Sn4ZrO10 (P-1, no. 2) by r²SCAN → shear modulus 97 GPa, Young's modulus 252 GPa
NiTc3 (Pm-3m, no. 221) by r²SCAN → shear modulus 137 GPa, Young's modulus 358 GPa
TaTi9Ca9NaSi10O50 (P1, no. 1) by r²SCAN+U → shear modulus 74 GPa, Young's modulus 187 GPa
CrNi6Zn (P4/mmm) by r²SCAN → shear modulus 94 GPa, Young's modulus 243 GPa